compound  space group  theory  result
CoNi2Si3(201)  Cmmm, #65  r²SCAN  surface energy per unit area 1.81 J/m²
BaSrC3  C2/m, #12  r²SCAN  magnetic moment per atom 0.00 μB per atom